Computed values

| crystal | symmetry | case | method | result |
|---|---|---|---|---|
| tetragonal CaHf2O6Sr | P4/mmm | at 3 GPa | DFT-PBE | cell parameter a 5.818 Å; unit cell dimension c 4.114 Å; ρ 6.923 g/cm3; average distance from each atom to its closest neighbor 2.227 Å |
| L21 AlRu2Ta | - | - | PET-OMat-S (machine-learned potential) | volume per atom 14.8 Å³/atom |